Compound	Space group	Case	Method	Result	experimental value
monoclinic U2Ca3O9	C2/c	-	r²SCAN+rVV10	theoretical density 5.84 g/cm³; energy above the convex hull of competing phases 129 meV atom⁻¹; cohesive energy per atom 6.53 eV per atom	-
rhombohedral FeBi2KO6	R3	-	r2SCAN	theoretical density 7.46 g/cm³; energy above the convex hull of competing phases 71 meV atom⁻¹; cohesive energy per atom 4.05 eV per atom	-
triclinic SnHgF8	P-1	-	optB86b-vdW	theoretical density 5.45 g/cm³; energy above the convex hull of competing phases 71 meV atom⁻¹	-
tetragonal V2MgH6	I4/mmm	-	HSE06	theoretical density 3.41 g/cm³	-
trigonal Mo2GaKO8	P-3	-	r2SCAN	theoretical density 3.72 g/cm³; cohesive energy per atom 5.31 eV per atom	-
hexagonal chromium diboride	P63/mmc	non-spin-polarized	r2SCAN	theoretical density 5.07 g/cm³; cohesive energy per atom 5.47 eV per atom; electronic DOS g(EF) 0.16 per eV per atom	CrB2 (P6/mmm): density = 5.2 g/cm³
monoclinic WNb2Ta3Si2	C2	-	PBE	theoretical density 12.00 g/cm³; energy above the convex hull of competing phases 82 meV atom⁻¹; cohesive energy per atom 7.37 eV per atom; electronic DOS g(EF) 0.65 per eV per atom	-
rhombohedral AlCeF6	R-3	-	r²SCAN+U	theoretical density 3.98 g/cm³; energy above the convex hull of competing phases 64 meV atom⁻¹	-